We ran r²SCAN+rVV10 on Gd-doped tetragonal (P42/nmc) Hf0.5Zr0.5O2 with Gd on 6.25% of cation sites and compensating vacancies on 1.56% of O sites (Hf15Zr15Gd2O63 SQS supercell, one configuration, matched to the polar phase's (001) plane at 0% biaxial strain, own lowest-energy orientation) (remark: this method missed its lab check; the tetragonal cell is distorted, and is tetragonal only on average) and found that its mean static relative permittivity at constant strain is 38.0, its static permittivity normal to the film at fixed strain, with its fourfold axis in the film's plane is 44.6, its minimum principal value of the static relative permittivity tensor at fixed strain is 20.4, its middle principal static relative permittivity at fixed strain is 44.6 and its largest principal static relative permittivity ε^S is 49.1. When NiSi (nickel monosilicide) [Pnma, #62] (MnP prototype, lattice parameters b < a < c, [010] compression with the remaining stresses relaxed to zero) is calculated with PBEsol (remark: not well converged with the k-mesh, so an early peak may not be real), the true stress in compression at 0.8% strain is 0.67 GPa, the true stress in compression at 2% strain is 1.49 GPa, the true stress in compression at 3% strain is 2.10 GPa, the true stress in compression at 4% strain is 2.73 GPa, the true stress in compression at 4.5% strain is 2.81 GPa and the true stress in compression at 4.8% strain is 2.73 GPa. We ran r2SCAN on an O atom (of a hydroxyl; neighbours In at 2.17 Å (which has 6 O), In at 2.28 Å (6 O), In at 2.46 Å (4 O); H at 1.051 Å; 1.05 Å from the defect) at interstitial H (charge -1; as a hydroxyl; nearest metals Zn at 2.4 Å, Zn at 2.5 Å, In at 2.6 Å, In at 2.6 Å and In at 2.7 Å) in amorphous InGaZnO_x (In/Ga/Zn molar ratio 2/1/3) (remark: not checked against measurements; a learned potential made the glass; metals trap two of the electrons, and in HSE06 such forms are almost never as stable as charge +1; includes a lasting rearrangement of the glass; without the cell's charged background, about 0.2 eV higher per unit of positive charge; with the core hole its sign may differ) and found that its O 1s XPS binding energy shift (initial-state approximation) referenced to the mean of all O sites in the defect-free film is 0.24 eV and its O 1s binding energy shift in the initial-state approximation, relative to the same atom without the defect is -0.24 eV. We ran r²SCAN + a Boltzmann size-effect model on CsCl-type ScCu (monocrystalline with (001) top facet, current flow in the plane of that facet and normal to [100], zero surface specularity) (remark: not checked against measurements; its bulk resistivity comes from a calculation that missed its lab check) and found that its square-wire resistivity at 295 K and 5 nm linewidth is 33.1 μΩ·cm, its square-wire resistivity at 295 K and 10 nm linewidth is 27.7 μΩ·cm and its square-wire resistivity at 295 K and 20 nm linewidth is 25.1 μΩ·cm. We ran r2SCAN on an N atom (bonded to 5 Ta at 2.12 to 2.32 Å; in the electrode's outer plane) in a stack of m-phase HfO2(001) contacted on both sides by TaN(001) (remark: one small model of the interface; the stack has a lower, rebuilt form) and found that its ground-state QTAIM charge of N is -1.76 e. When the reaction Ru(chd)(CO)3* → Ru(cyclo[CH2CHCHCHCHCH])(CO)3* + H* on Ru(0001) precovered with 7.5 CO per nm² (1.59 nm² cell, chd: 1,3-cyclohexadiene) is calculated with RPBE//rev-vdW-DF2 (remark: this method puts whole depositions too far uphill), the reaction energy with each species adsorbed separately is 0.48 eV. We ran r2SCAN on the Si_Ga–N_i pair in wurtzite gallium mononitride [P6_3mc, #186] (charge 0, Cs symmetry, local vibrational mode: the 10th highest of 11, in a phonon gap) (remark: its lab check passed, but had no case like this) and found that its mode frequency (harmonic) is 409 1/cm, its harmonic vibrational frequency with the defect's ¹⁴N replaced by ¹⁵N is 407 1/cm and its harmonic frequency with the defect's ²⁸Si replaced by ³⁰Si is 403 1/cm. When the point defect V_Hf in zircon-type hafnium(IV) silicate (energetically preferred configuration in each charge state) is calculated with r2SCAN (remark: not checked against measurements), the (0/2-) transition level above the valence band is 0.84 eV, the pressure coefficient of the (0/-2) charge transition level with respect to the valence band edge is 14 meV/GPa and the pressure dependence of the (0/-2) level depth below E_C, d(E_C − E_T)/dP is 11 meV/GPa. We ran rev-vdW-DF2 on r²SCAN+rVV10 geometries on the reaction Ge-O + H2O → Ge-OH + H-O of one molecule with one Ge-O bond in GeO2 glass (local geometry of one site picked for low-energy transition and final states: 1.77 Å bond from the attacked Ge (4 O ligands) to the leaving O (bound to 2 Ge, 114° apart)) (remark: not checked against measurements; a learned potential made the glass) and found that its pre-reactive complex energy relative to the separated reactants (free molecule and empty glass) is -0.51 eV. When the etch step (*Ge)2(*GeBr)GeBr + HBr(g) → (*Ge)(*GeBr)GeBr2 + *GeH (HBr breaking the Ge-Ge back bond) on Br/Ge(100)-(2×1) with Br-Ge-Ge-Br dimers (1.28 nm² slab model) is calculated with rev-vdW-DF2//r²SCAN+rVV10 (remark: r2SCAN+rVV10 missed its lab check on barriers; a higher saddle may lie on the way; a lower path may exist), the activation energy from the adsorbed state is 1.55 eV, the TS energy relative to isolated reactants is 1.35 eV, the reverse activation energy is 0.95 eV and the overall activation energy (maximum energy increase from any state to any subsequent state) is 1.55 eV. We ran r2SCAN on an O atom (bonded to 1 In and 2 Ga; 2.91 Å from the defect) at an O vacancy holding one H (charge +1; as H on metal; the missing O was bonded to 1 Ga and 2 Zn; nearest metals Ga at 1.9 Å, Zn at 2.1 Å, Zn at 2.2 Å, Zn at 3.0 Å and Ga at 3.0 Å) in low-density amorphous InGaZnO4 (5.24 g/cm³) (remark: such values missed their lab check; a learned potential made the glass; includes a lasting rearrangement of the glass) and found that its oxygen-17 quadrupolar coupling C_Q is 5.89 MHz and its asymmetry parameter of the nuclear quadrupole interaction is 0.26. When the dissociation of adsorbed CNH to adsorbed NH and C on the Rh(111) surface with atomic carbon preadsorbed at a coverage of 4.0 nm⁻² (lateral cell area: 1.01 nm²) is calculated with harmonic transition-state theory on rev-vdW-DF2 (remark: this method missed its lab check on clean surfaces' barriers; the barrier may be too high, as the path starts above the reactants' lowest state; the layer rearranges into a higher form than its reference, and a lower one may exist), the log10 of the forward rate constant in s⁻¹ at 200 °C is -8.4, the log10 of the forward rate constant in s⁻¹ at 300 °C is -4.9 and the log10 of the forward rate constant in s⁻¹ at 400 °C is -2.4. When gaseous Cu(dmap)2 (name: bis(1-dimethylamino-2-propoxo)copper) is calculated with ωB97M-V//ωB97X-D3(BJ) (remark: not checked against measurements; the double hybrid and the other functionals disagree), the vertical detachment energy of the rearranged negative ion is 2.85 eV. We ran scalar-relativistic MP2 on an isolated neutral Cr–Ta atom pair (lowest electronic state found, relative to the separated-atom limit) (remark: not checked against measurements) and found that its interaction energy ΔE_int at 0.4 Å is 4374.5 eV, its interaction energy ΔE_int at 0.45 Å is 3035.2 eV, its interaction energy ΔE_int at 0.5 Å is 2161.9 eV, its interaction energy ΔE_int at 0.6 Å is 1163.8 eV, its interaction energy ΔE_int at 0.7 Å is 642.5 eV and its interaction energy ΔE_int at 0.8 Å is 355.9 eV. When the gas-phase reaction Ru(EtCp)(dmpd) + H2 → Ru(EtCp)H + Hdmpd (dmpd: 2,4-dimethylpentadienyl) is calculated with transition-state theory on ωB97M-V//PBE0-D3(BJ) (remark: not checked against measurements; the saddle lies below the separated products; unsure, as CCSD(T) disagrees; oxidative addition wasn't searched), the log10(k_obs/s⁻¹) under pseudo-first-order conditions, 100 Pa co-reactant, 200 °C is -17.2, the log10(k_obs/s⁻¹) under pseudo-first-order conditions, 100 Pa co-reactant, 300 °C is -13.5 and the log10(k_obs/s⁻¹) under pseudo-first-order conditions, 100 Pa co-reactant, 400 °C is -10.9. When wurtzite Al0.75Sc0.25N with 12.5% B on the cation sublattice (unstressed single-domain crystal, disorder represented by a single Al30Sc12B6N48 quasirandom cell) is calculated with HSE06 (remark: not checked against measurements), the elastic tensor component C11 is 306 GPa, the elastic tensor component C12 is 145 GPa, the elastic tensor component C13 is 128 GPa, the elastic tensor component C33 is 228 GPa and the elastic tensor component C44 is 110 GPa. When the first transition state in the aqueous cleavage of the Ge-F bond of Ge(OH)3-F by H2O2 (keeping its O-O bond) (3 further explicit waters, etchant at 1 mol/L, associative path; at this point: Ge-O forms) is calculated with B3LYP-D4/C-PCM, the d(Ge–F) for the bond to the leaving group is 1.770 Å, the magnitude of the imaginary frequency ν‡ is 47 1/cm, the length of the forming Ge–O bond is 2.889 Å and the ∠(forming bond, bond to LG) is 174 °. We ran DLPNO-CCSD(T)/CBS//B3LYP-D4 plus ωB97M-V/SMD solvation on SiF(OSiH3)3 + NH3 → HF + Si(NH2)(OSiH3)3 (in water) (1 mol dm⁻³ in pure water, undissociated forms, no explicit solvent) (remark: checked against only a few measurements; the continuum hydrates HF too weakly) and found that its Gibbs free energy of reaction at 25 °C is 79.2 kJ mol⁻¹. We ran r²SCAN+rVV10 on the reaction Mo(cht)(CO)3 → Mo(cht)(CO)2* + CO (Mo(cht)(CO)3 = tricarbonyl(cycloheptatriene)molybdenum) on amorphous Si3N4 film surface with NH2 and NH site densities of 4.3 and 4.3 nm⁻², respectively (slab cell with a surface area of 1.16 nm²) (remark: one patch of a glass that a learned potential made; the slab has a lower form) and found that its net Bader charge of the reacting N atom at the TS is -1.91 e, its net Bader charge of the reacting Mo atom at the TS is 1.43 e and its net Bader charge of the reacting C atom at the TS is 1.02 e. We ran transition-state theory on r²SCAN+rVV10 on the reaction O-H* + SiH4 → O-SiH3* + H2 (first ligand exchange) on hydroxylated α-Al2O3(0001), with 15.3 bridging OH per nm² (1.37 nm² cell) (remark: this method missed its lab check on barriers) and found that its base-10 logarithm of the per-site rate (s⁻¹, per free site) of barrier crossing from the gas at 1 Torr and 100 °C is -14.0, its base-10 logarithm of the per-site rate (s⁻¹, per free site) of barrier crossing from the gas at 1 Torr and 200 °C is -10.6, its base-10 logarithm of the per-site rate (s⁻¹, per free site) of barrier crossing from the gas at 1 Torr and 300 °C is -8.3, its base-10 logarithm of the per-site rate (s⁻¹, per free site) of barrier crossing from the gas at 1 Torr and 400 °C is -6.7, its log10 k_ads→TS (k in s⁻¹) at 100 °C is -7.9 and its log10 k_ads→TS (k in s⁻¹) at 200 °C is -3.9. We ran PBEsol + Boltzmann transport with a constant mean free path on La2Sn5 [Cmmm, #65] (r2SCAN-relaxed structure, a < c < b) (remark: the same calculation in r2SCAN missed its lab check; so anisotropic that a polycrystal's value can lie far from the mean) and found that its apparent carrier concentration from the magnitude of the mean Hall coefficient at 295 K is 2.12 ×10²² cm⁻³ and its Hall mobility per nm of mean free path at 295 K is 1.14 cm2/V·s. When the ligand transfer Cl* + HI → I* + HCl, which hands I to a top Ni atom (originally bonded to 5 Cl) on NiCl2(10-14) surface (A = 1.44 nm² per surface cell) is calculated with r²SCAN+rVV10 (remark: the saddle may be that of another motion), the ZPVE correction to the activation barrier from the adsorbed state is -0.02 eV and the ZPE correction to E_TS (referenced to separated reactants) is 0.01 eV. We ran B3LYP-D4/C-PCM on the first intermediate in the aqueous cleavage of the Ge-Si bond of Ge(OSiH3)3-SiH3 (a cluster model of SiGe under its native oxide) by OH⁻ (3 further explicit waters, etchant at 1 mol/L, associative path; at this point: adduct) and found that its d(Ge–Si) for the bond to the leaving group is 2.390 Å. We ran LAK on r²SCAN geometries on a Zn atom (bonded to 5 O; to 4 O without the defect; 3.67 Å from the defect) at interstitial H (charge +1; as a hydroxyl; nearest metals Zn at 2.5 Å, Zn at 2.7 Å, Zn at 2.8 Å, In at 2.9 Å and Ga at 3.6 Å) in amorphous InGaZnO_x (In/Ga/Zn molar ratio 4/2/3) (remark: such values missed their lab check; a learned potential made the glass) and found that its ⁶⁷Zn NMR quadrupolar coupling parameter C_Q is -25.6 MHz. We ran rev-vdW-DF2 on an ordered monolayer of the amine C8H19N (R-NH2 → RNH2*, R = octyl) on bare monoclinic WO3(001) (3.69 molecules per nm², 2 per cell) and found that its total number of gauche linkages in the tails is 0 per cell, its average number of bonds to the surface is 1 per molecule and its average distance from the adsorbate's N to the surface W atoms it is bonded to is 2.34 Å. When rock salt-type Al0.75Sc0.25N:In (4.17% of cations) (relaxed lattice parameters and positions (zero stress), one Al34Sc12In2N48 SQS, no configurational averaging) is calculated with PBEsol (remark: the same calculation in r2SCAN+rVV10 missed its lab check), the ΔE relative to wurtzite is 119.1 meV per formula unit. We ran HSE06 on a vacancy of Hf beside a vacancy of S in free-standing monolayer 1T-HfS2 (remark: such values missed their lab check) and found that its (2+/0) transition level above the valence band is 0.57 eV, its (2+/0) transition level below the conduction band is 1.61 eV, its position of the +2/0 defect transition level relative to E_vac is -6.49 eV, its (0/2-) transition level above the valence band is 1.66 eV, its (0/2-) transition level below the conduction band is 0.52 eV and its position of the 0/-2 defect transition level relative to E_vac is -5.40 eV. When the P21/c monoclinic phase of HfO2 with Nd dopants at 18.8% of cation sites and charge-neutralizing O vacancies at 4.69% of sites (relaxed lattice parameters and positions (zero stress), one Hf26Nd6O61 SQS, no configurational averaging) is calculated with LDA (remark: not checked against measurements), the min(a_pc, b_pc, c_pc) is 5.144 Å, the b_pc (a_pc ≤ b_pc ≤ c_pc) is 5.194 Å and the longest pseudocubic lattice parameter is 5.266 Å. When the reaction Hf(MeCp)2Me2 → C14H19Hf* + H* (by C-H scission; Hf(MeCp)2Me2 = dimethylbis(methylcyclopentadienyl)hafnium) at a full inhibitor layer of aniline (bound by aniline → C6H6N* + ½ H2; 2.0 per nm²) on bare W(110) surface (slab cell with a surface area of 1.48 nm²) is calculated with r²SCAN+rVV10 (remark: an unconfirmed saddle), the net Bader charge of the reacting C atom at the TS is -0.76 e and the net Bader charge of the reacting H atom at the TS is -0.12 e. We ran rev-vdW-DF2//r²SCAN+rVV10 on the reaction RuCp2 → C10H9Ru* + H* (by C-H scission; RuCp2 = bis(cyclopentadienyl)ruthenium) at a full inhibitor layer of acetic acid (bound by AcOH → C2H3O2* + ½ H2; 6.7 per nm²), less one molecule per cell, on bare Cu(111) surface (slab cell with a surface area of 1.48 nm²) (remark: not checked against measurements; the inhibitors move aside, over an unknown barrier) and found that its reaction energy before product desorption, relative to the separated reactants is 1.98 eV. We ran LDA on a rocksalt-structured SrO/BaO superlattice with (110) interfaces (2 and 1 cation planes in turn, stress-free, space group Immm, pseudocubic axes a ≤ b, single domain at 0 K and fixed strain) (remark: not checked against measurements) and found that its smallest eigenvalue of the static dielectric tensor is 27.9, its middle principal value of the diagonalised static permittivity tensor is 33.6 and its static relative permittivity ε_r (maximum principal value) is 47.5. We ran r²SCAN on HSE06 geometries on the Ga_Si–C_i pair in diamond cubic elemental silicon (charge 0, spin 1/2, about C2v symmetry, nucleus: Si with 4 Si at 2.34 to 2.36 Å, 5.25 Å from the atom with the most spin, mean of 4 alike) and found that its ∫(ρ↑ − ρ↓) dV over the atom's Voronoi cell is 0.013 electrons.